crystal, space group, functional, result
Zr2Ga, I4/mcm, r2SCAN meta-GGA, plasma energy 4.1 eV; root mean square Fermi speed 0.40 ×10⁶ m/s; coupling weighted logarithmic mean phonon energy 15 meV; coupling weighted root mean square phonon energy 17 meV; lambda times mean square phonon energy 150 meV²; phonon energy below which half of lambda lies 15 meV
Sc3MgRu2 intermetallic, P4/mmm, r2SCAN meta-GGA, plasma energy (a) 4.6 eV; plasma energy (c) 5.0 eV
ScPdZn intermetallic, Cmcm, r2SCAN meta-GGA, plasma energy (a) 5.7 eV; plasma energy (b) 4.4 eV; plasma energy (c) 4.4 eV
Sr2PdPt2, Immm, PBEsol+SOC, plasma energy 3.1 eV; root mean square Fermi speed 0.48 ×10⁶ m/s; states of both spins at Fermi level 0.38 per eV per atom; electron phonon coupling lambda 0.21; transport electron phonon coupling 0.19; phonon energy below which half of the transport coupling lies 11 meV